CoCuAl in F-43m, (110) surface, 9.7 Å film | PBEsol | nearest-neighbor distance averaged over all atoms: 2.341 Å | minimum distance between any two atoms: 2.278 Å
Sc3InN4 in C2/m, (010) surface, 6.5 Å film | PBE | nearest-neighbor distance averaged over all atoms: 2.089 Å | film thickness (nucleus to nucleus): 4.827 Å | minimum distance between any two atoms: 2.040 Å
ScInN2 in C2/m, (010) surface, 4.8 Å film | LDA | nearest-neighbor distance averaged over all atoms: 2.171 Å | film thickness (nucleus to nucleus): 3.297 Å | minimum distance between any two atoms: 2.034 Å
orthorhombic PtSi in Pnma, (010) surface plane, 5.4 Å slab | PBE | nearest-neighbor distance averaged over all atoms: 2.396 Å | film thickness (nucleus to nucleus): 3.495 Å | minimum distance between any two atoms: 2.383 Å